We ran r2SCAN on Na3LiZn2Ge2Se8 (P1) (remark: doubtful: the cell and its end members may not have kept one structure) and found that its mixing energy relative to Li$_2$ZnGeSe$_4$ and Na$_2$ZnGeSe$_4$ in the Pc structure is 14.60 meV atom⁻¹.